DFT results

| Formula | Symmetry | System | Theory | Remark | E_f [eV] |
|---|---|---|---|---|---|
| CuHgInTe3 | Cm | neutral Te interstitial, 36-atom cell, from the pure elements | DFT (PBEsol) | - | 1.7 |
| Rh₂CoAl₄ | P4/mmm, no. 123 | neutral Ar at an interstitial site (Arᵢ), 28-atom supercell, referenced to the pure elements | r2SCAN+rVV10 | doubtful: it includes the strain energy of another functional's geometry | 5.3 |
| Cs₄Au₂AsBi | Amm2, no. 38 | neutral Li at an interstitial site (Liᵢ), 32-atom supercell, referenced to the pure elements | MACE-MPA-0+D3(BJ) (machine-learned potential) | - | 0.3 |
| Sr₂Rh₄Sn₃Bi | P-4m2, no. 115 | neutral vacancy on the Sr sublattice (V_Sr), 30-atom supercell, referenced to the pure elements | DFT (PBEsol) | - | 3.5 |
| LaFeAl₁₁ | P-1, no. 2 | neutral native La interstitial (Laᵢ), 26-atom supercell, referenced to the pure elements | DFT (PBEsol) | - | 4.0 |
| La₃CoAl₃Sn₂ | P31m, no. 157 | neutral vacancy on the La sublattice (V_La), 27-atom supercell, referenced to the pure elements | HSE06 hybrid DFT | doubtful: it includes the strain energy of another functional's geometry | 3.8 |
| RbMg₄Bi₃ | P4/mmm, no. 123 | neutral vacancy on the Rb sublattice (V_Rb), 32-atom supercell, referenced to the pure elements | r2SCAN meta-GGA | - | 2.6 |
| MgMnVP₂O₈F₂ | P-1, no. 2 | neutral vacancy on the P sublattice (v_P), 30-atom supercell, referenced to the pure elements | r2SCAN meta-GGA | doubtful | 8.9 |
| Ti3SnC | Cmcm | neutral Sn vacancy, 30-atom cell, from the pure elements | OFR2 | doubtful: it includes the strain energy of another functional's geometry | 3.2 |
| ordered Cd₀.₄Zn₀.₆Te | Cm, no. 8 | neutral H at an interstitial site (Hᵢ), 30-atom supercell, referenced to the pure elements | r2SCAN+rVV10 | doubtful: it includes the strain energy of another functional's geometry | 2.0 |
| B-type lutetium oxide | - | neutral Li at an interstitial site (Liᵢ), Lu-rich limit, 30-atom supercell | r2SCAN meta-GGA | - | 2.3 |
| La6UO12 | R-3 | neutral La vacancy, 38-atom cell, from the pure elements | DFT (PBEsol) | - | 13.2 |
| Nb₁₀Ge₇ | P-31m, no. 162 | neutral vacancy on the Nb sublattice (V_Nb) (site 1 of 3), Nb-rich limit, 34-atom supercell | PET-MAD-S 1.6 (machine-learned potential) | - | 1.8 |
| LaAgIn5 | P4/mmm | neutral La-on-Ag antisite, 28-atom cell, from the pure elements | r2SCAN+SOC | doubtful: it includes the strain energy of another functional's geometry | 1.7 |
| YbRh₂Si₂ (ytterbium rhodium silicide) | I4/mmm, no. 139 | neutral vacancy on the Si sublattice (V_Si), 25-atom supercell, referenced to the pure elements | MS2 | doubtful: it includes the strain energy of another functional's geometry | 3.5 |
| CoPdNi₁₀ | Imm2, no. 44 | neutral Pd on the Ni site (Pd_Ni) (site 2 of 7), 36-atom supercell, referenced to the pure elements | BEEF-vdW | doubtful: it includes the strain energy of another functional's geometry | 0.5 |